Calculated properties

We ran optB88-vdW//r2SCAN+rVV10 on the reaction O-H* + Hf(OiPr)4 → O-Hf(OiPr)3* + iPrOH (Hf(OiPr)4 = tetraisopropoxohafnium) at a full inhibitor layer of bis(dimethylamino)dimethylsilane (bound by SiMe2(NMe2)2 + H* → SiC4H12N* + C2H7N; 1.7 per nm²) on a-HfO2 with a surface OH coverage of 6.7 per nm² (slab cell with a surface area of 1.19 nm²) (remark: not checked against measurements; a surface atom is drawn up, over an unknown barrier; one patch of a glass that a learned potential made; the top may be a constrained point on the way into the layer) and found that its transition-state energy (relative to the separated reactants) is -0.09 eV and its shift of the transition-state energy by the inhibitor (inhibited less uninhibited surface, each at its best site) is 2.50 eV. We ran HSE06-D3(BJ)//r2SCAN+rVV10 on the reaction O-H* + RuCpEt(CO)2 → O-Ru(C5H5)(CO)2* + C2H6 (RuCpEt(CO)2 = dicarbonyl(cyclopentadienyl)(ethyl)ruthenium) at a full inhibitor layer of bis(dimethylamino)dimethylsilane (bound by SiMe2(NMe2)2 + H* → SiC4H12N* + C2H7N; 2.1 per nm²), less one molecule per cell, on a-SiO2 with a surface OH coverage of 4.1 per nm² (slab cell with a surface area of 1.45 nm²) (remark: not checked against measurements; one patch of a glass that a learned potential made; the reference layer relaxed to a lower form; the slab has a lower form) and found that its transition-state energy (relative to the separated reactants) is 1.13 eV, its activation barrier (from the adsorbed state) is 1.97 eV, its shift of the transition-state energy by the inhibitor (inhibited less uninhibited surface, each at its best site) is 1.07 eV, its reaction energy (from the separated reactants to the adsorbed products) is -0.64 eV and its reaction energy (from the separated reactants to the separated products) is -0.40 eV. When the reaction [C4H9S]* + MoO2Cl2 → Cl* + [C4H9S]MoO2Cl at a full inhibitor layer of butanethiol (bound by BuSH → C4H9S* + ½ H2; 5.7 per nm²), less one molecule per cell, on Ru(0001) surface covered by a quarter monolayer of oxygen on hcp sites in a (2×2) pattern (slab cell with a surface area of 1.76 nm²) is calculated with r2SCAN+rVV10 (remark: not checked against measurements; the reference layer relaxed to a lower form; the top may be a constrained point on the way into the layer), the transition-state energy (relative to the separated reactants) is -0.14 eV. We ran optB88-vdW//r2SCAN+rVV10 on the reaction Hf(OiPr)4 → Hf(OiPr)3* + OiPr* (Hf(OiPr)4 = tetraisopropoxohafnium) at a full inhibitor layer of aniline (bound by aniline → C6H6N* + ½ H2; 2.7 per nm²), less one molecule per cell, on clean W(110) (slab cell with a surface area of 1.48 nm²) (remark: not checked against measurements; a lower path may exist; an unconfirmed saddle) and found that its transition-state energy (relative to the separated reactants) is -1.28 eV, its activation barrier (from the adsorbed state) is 0.10 eV and its shift of the transition-state energy by the inhibitor (inhibited less uninhibited surface, each at its best site) is 1.78 eV.